| Formula | Symmetry | Case | Theory | Remark | Result |
|---|---|---|---|---|---|
| CsNbI5Cl | P1, triclinic | with the lattice vectors of RbNbI5Cl | evGW0@r2SCAN | - | calculated minimum direct band gap 1.933 eV |
| Mn2O3 | Ia-3 | - | SevenNet-0 (machine-learned potential) | without LO-TO splitting | ω_max(Γ) 490 cm^-1 |